Computed values

r2SCAN+rVV10 run on LaMnInS3 in P21/m finished: m_n* at 12° to the bc-plane normal = 1.5 m₀, electron effective mass in a direction tilted 12 degrees from the c axis = 3.4 m₀, m_e* along b = 3.8 m₀
r²SCAN run on Sr2(Cl2)(SeO4)2 in C2/m finished: effective electron mass in the c direction = 1.7 m₀, m_e* along b = 12 m₀, m_e* (⊥ bc) = 19 m₀
r²SCAN run on Ca7CoN6 in Pbcn finished: m_e* along b = 2.8 m₀, effective electron mass in the c direction = 4.7 m₀
r2SCAN+rVV10 run on InPS4 in C222_1 finished: effective electron mass in the c direction = 0.38 m₀, electron effective mass along a = 0.68 m₀, m_e* along b = 0.89 m₀
r2SCAN+rVV10 run on K2MgSnPo4 in I-42m finished: m_e* in the ab plane = 0.31 m₀, effective electron mass in the c direction = 0.36 m₀
r²SCAN run on Mg2TiSnO6 in R3 finished: m_e* in the ab plane = 1.9 m₀, effective electron mass in the c direction = 1.9 m₀
r2SCAN+rVV10 run on C6H16AuBF4N4 in C2/c finished: effective electron mass in the c direction = 0.26 m₀
r2SCAN+rVV10 run on ScPoBr in Pmmn finished: m_e* along b = 0.64 m₀, electron effective mass along a = 1.0 m₀, effective electron mass in the c direction = 2.9 m₀